## bixbyite yttrium oxide, Hf(Y)-Ge(Y) complex, charge -1, spin 1/2, on the Y site with 6 O at a mean 2.28 Å and the Y site with 6 O at a mean 2.28 Å, about C1 symmetry, nucleus: Y with 6 O at 2.27 to 2.33 Å, 3.3 Å from the atom with the most spin
PBEsol on HSE06 geometries results
remark: the isotropic part lacks core polarization
isotropic hyperfine constant a of yttrium-89: -3.02 MHz
⁸⁹Y dipolar hyperfine coupling constant T (A∥ = A_iso + 2T): -0.82 MHz